{"formula": "reaction IrCp(CO)2* → Ir(cyclo[CCHCHCHCH])(CO)2* + H* on Ir(111) precovered with 1.9 (Cp) per nm²", "case": "1.61 nm² of surface per periodic cell", "xc": "harmonic transition-state theory on r2SCAN+rVV10//rev-vdW-DF2", "remark": "the same calculation in rev-vdW-DF2 missed its lab check on clean surfaces' barriers; an adsorbate's ring lies on the surface, and has nearly left its metal; the layer has a lower arrangement that the search missed; may be too fast, as any rise to the separated fragments isn't counted", "log₁₀ of the forward rate constant kf (s⁻¹) at 200 °C": 9.0, "log₁₀ of the forward rate constant kf (s⁻¹) at 300 °C": 9.8, "log₁₀ of the forward rate constant kf (s⁻¹) at 400 °C": 10.4}
{"formula": "reaction Ni(dmap)2* → Ni(dmap)* + dmap* on Al/Ni-terminated NiAl(110) precovered with 4.9 C2H5 per nm²", "case": "1.64 nm² cell, dmap: 1-dimethylamino-2-propoxide", "xc": "harmonic transition-state theory on rev-vdW-DF2", "remark": "this method missed its lab check on clean surfaces' barriers; the layer rearranges into a higher form than its reference, and a lower one may exist; the saddle is mainly another motion than the bond's breaking; may be too fast, as any rise to the separated fragments isn't counted; DFT didn't follow the whole path", "log₁₀ of the forward rate constant kf (s⁻¹) at 200 °C": 1.4, "log₁₀ of the forward rate constant kf (s⁻¹) at 300 °C": 3.3, "log₁₀ of the forward rate constant kf (s⁻¹) at 400 °C": 4.7}
{"formula": "C2H5* → CH3* + CH2* step on Al-terminated D0₂₃ ZrAl3(110)", "xc": "harmonic transition-state theory on rev-vdW-DF2", "remark": "this method missed its lab check on barriers", "log₁₀ of the forward rate constant kf (s⁻¹) at 200 °C": -4.9, "log₁₀ of the forward rate constant kf (s⁻¹) at 300 °C": -1.7, "log₁₀ of the forward rate constant kf (s⁻¹) at 400 °C": 0.5, "log10(k_rev/s⁻¹) at 300 °C, per site at unit coverages": -5.3}
{"formula": "the reaction cyclo[C(CH3)(NCH3)N(CH3)Si]* → SiC(CH3)(NCH3)2* on Ni/Si-terminated NiSi(010) (axes b < a < c)", "xc": "harmonic transition-state theory on rev-vdW-DF2", "remark": "this method missed its lab check on barriers; a bond is so stretched that an adsorbate may be little more than its pieces; the barrier may be far too high, as the path may not begin at the reactant's lowest pose", "log₁₀ of the forward rate constant kf (s⁻¹) at 200 °C": 7.3, "log₁₀ of the forward rate constant kf (s⁻¹) at 300 °C": 8.2, "log₁₀ of the forward rate constant kf (s⁻¹) at 400 °C": 8.9}